Simulation summary

PET-OMAD-S (machine-learned potential) predicts that V2Cl (C222, No. 21) has a formation energy of -0.24 eV per atom. DFT-PBEsol gives ordered Ba0.5Ca0.5WO4 (I-4, No. 82) a formation energy of -2.67 eV per atom. MACE-MPA-0 (machine-learned potential) predicts that barium carbonate (BaCO3) (C2/m, No. 12) has a formation energy of -2.42 eV per atom. Experiment gives BaCO3 (witherite, Pnma) a formation enthalpy of -1219 kJ/mol (298 K). revPBE predicts that VCr3Te6 (R-3, No. 148) (remark: doubtful: it includes the strain energy of another functional's geometry) has a formation energy of -0.29 eV per atom. DFT (LDA) gives V3BiSb (R-3m, No. 166) a formation energy of 0.02 eV per atom. PET-OMat-S (machine-learned potential) predicts that TiNiSi2 (P4/mmm, No. 123) has a formation energy of -0.50 eV per atom. DFT (LDA) gives ordered AgAsS1.5TeSe0.5 (Cm, No. 8) a formation energy of 0.02 eV per atom. DFT (LDA) predicts that ordered Hf2Ge0.5Si0.5N4 (C2/m, No. 12) (remark: doubtful: it includes the strain energy of another functional's geometry) has a formation energy of -1.62 eV per atom. DFT-r2SCAN predicts that Sn4SiGe5 (R3m) has a formation energy of 0.11 eV per atom. DFT (LDA) gives chalcopyrite CGSe (remark: doubtful: it includes the strain energy of another functional's geometry) a formation energy of -0.39 eV per atom. In experiments on CuGaSe2 (I-42d), the formation enthalpy is -316.6 kJ/mol, or -0.8203 eV/atom. DFT (LDA) gives ordered In0.5Al1.5BN3 (P1, No. 1) (remark: doubtful: it includes the strain energy of another functional's geometry) a formation energy of -1.14 eV per atom. r²SCAN+D3(BJ) gives ordered Mg0.6Zn0.4O (R-3m, No. 166) (remark: doubtful: it includes the strain energy of another functional's geometry) a formation energy of -2.45 eV per atom. SevenNet-0 (machine-learned potential) gives cobalt tetraboride (CoB4) (Pnnm, No. 58) a formation energy of -0.18 eV per atom. SevenNet-l3i5 (machine-learned potential) predicts that ordered Sn0.25Ge0.75O (I4mm, No. 107) (remark: doubtful: it includes the strain energy of another functional's geometry) has a formation energy of -1.10 eV per atom. WC gives Mg2CdZn3O6 (P31m) (remark: doubtful: it includes the strain energy of another functional's geometry) a formation energy of -1.77 eV per atom. SevenNet-0 (machine-learned potential) gives Li4TaBiNb2O12 (C2) a formation energy of -2.19 eV per atom.